compound & theory & remark & thermochemical threshold at 0 K [eV] \\
\hline
gas-phase reaction e + HCl → Cl⁺ + H + 2e & PBE0-D3(BJ)//ωB97X-D3(BJ) & not checked against measurements & 17.28 \\